DFT results

Task: estimate the GGA-PBEsol result for MgGeS2 (R-3m) (remark: doubtful).
Answer: CBM effective mass 0.29 mₑ

Q: What does GGA-PBEsol give for Ca4H5F3 (P-43m)?
A: The CBM effective mass is 1.40 mₑ.

Q: What does GGA-PBEsol give for Ga6PAs5 (P3m1)?
A: The CBM effective mass is 0.06 mₑ.

Task: estimate the GGA-PBEsol result for RbGaCl3 (C2/m).
Answer: CBM effective mass 0.91 mₑ

Q: What does EV93 give for LaAlCl6 (Fm-3m)?
A: The CBM effective mass is 5.39 mₑ.

Q: What does r2SCAN+rVV10 give for SrCaGe2TeS3 (Pm)?
A: The CBM effective mass is 0.62 mₑ.

Task: estimate the r²SCAN result for Na2YSbTe4 (P2/m) (remark: doubtful).
Answer: CBM effective mass 0.21 mₑ

Task: estimate the LDA result for Cs2AgBiCl6 double perovskite.
Answer: CBM effective mass 0.35 mₑ

Q: What does GGA-PBEsol give for KInO2 (P63/mmc)?
A: The CBM effective mass is 0.31 mₑ.

Task: estimate the r²SCAN result for InGa5ScP7 (R3m) (remark: doubtful).
Answer: CBM effective mass 3.64 mₑ

Task: estimate the r2SCAN-L result for Mg2CdZnSe4 (Amm2).
Answer: CBM effective mass 0.17 mₑ

Task: estimate the HISS result for BeAg2GeSe4 (I-42m).
Answer: CBM effective mass 0.17 mₑ

Q: What does GGA-PBEsol give for Li2NaInI4 (P2/m)?
A: The CBM effective mass is 0.36 mₑ.

Task: estimate the r²SCAN result for NaPbTlBr6 (P312).
Answer: CBM effective mass 0.69 mₑ

Task: estimate the HSE06+D3(BJ) result for In3GaSe3S (R3m).
Answer: CBM effective mass 0.13 mₑ

Task: estimate the PBEsol+D3(BJ) result for MgLi2SnSe4 (I-4).
Answer: CBM effective mass 0.28 mₑ

Task: estimate the r²SCAN result for CaCu2Se2 (P-3m1).
Answer: CBM effective mass 0.15 mₑ

Task: estimate the r²SCAN result for BeCdZn3Se5 (Imm2).
Answer: CBM effective mass 0.15 mₑ

Q: What does r2SCAN+D3(BJ) give for AlScGe2O7 (C2)?
A: The CBM effective mass is 0.44 mₑ.

Q: What does GGA-PBEsol give for Ca2AlSbO6 (C2/m)?
A: The CBM effective mass is 0.48 mₑ.

Task: estimate the r²SCAN result for Cs2GeS3 (C2/m).
Answer: CBM effective mass 1.69 mₑ

Q: What does r²SCAN give for InGa4PAs4 (Cm)?
A: The CBM effective mass is 0.05 mₑ.

Q: What does GGA-PBEsol give for GaAl2PAs2 (I-4m2) (remark: doubtful)?
A: The CBM effective mass is 0.34 mₑ.

Task: estimate the GGA-PBEsol result for SrMg2H6 (P-31m).
Answer: CBM effective mass 0.50 mₑ

Task: estimate the GGA-PBEsol result for Mg2CdZnO4 (R-3m).
Answer: CBM effective mass 0.25 mₑ

Task: estimate the MS1 result for Na4Li2PSb (Amm2).
Answer: CBM effective mass 0.17 mₑ

Q: What does r²SCAN give for In3AlO6 (R3)?
A: The CBM effective mass is 0.24 mₑ.

Task: estimate the GGA-PBEsol result for CaYAgTe3 (Cmcm).
Answer: CBM effective mass 0.58 mₑ

Task: estimate the GGA-PBEsol result for GeHfO3 (R3m).
Answer: CBM effective mass 0.63 mₑ

Q: What does r²SCAN give for SrZn2F6 (P-31m)?
A: The CBM effective mass is 0.53 mₑ.

Q: What does optB88-vdW give for BaMg2S3 (P-3m1)?
A: The CBM effective mass is 0.50 mₑ.

Task: estimate the HSE result for YTlSSe (P-6m2) (remark: doubtful).
Answer: CBM effective mass 0.48 mₑ